Task: estimate the r2SCAN meta-GGA result for Sc2AlInN4 (Pm).
Answer: volume 13.6 Å³ per atom

Task: estimate the DFT (PBEsol) result for Sr2SiGeH12 (R-3m).
Answer: volume 9.6 Å³ per atom

Task: estimate the DFT (PBEsol) result for CuHfGeSi (P4/nmm).
Answer: volume 15.4 Å³ per atom

Task: estimate the DFT (PBEsol) result for praseodymium oxysulphide (Pr2O2S) (P-3m1).
Answer: volume 17.4 Å³ per atom

Task: estimate the DFT (PBEsol) result for Ag2Pt5Mg (I4/mmm).
Answer: volume 15.3 Å³ per atom

Q: What does r2SCAN+rVV10 give for AuNiPdTi (I-4m2)?
A: The volume is 14.2 Å³ per atom.

Task: estimate the PET-OMAD-S (machine-learned potential) result for PtPd8 (I4/mmm).
Answer: volume 14.6 Å³ per atom

Task: estimate the SevenNet-0 (machine-learned potential) result for CrMo4Ta3 (P4/mmm).
Answer: volume 16.3 Å³ per atom